First-principles data

With DFT-r2SCAN, we obtain for the (100) facet of Sc4SiSe3 in I4/mmm (slab thickness = 13.5 Å) a surface energy of 0.6 J/m2.
With HISS, we obtain for the (001) facet of VPd in P4/nmm (slab thickness = 5.9 Å) a computed band gap of 0.0 eV.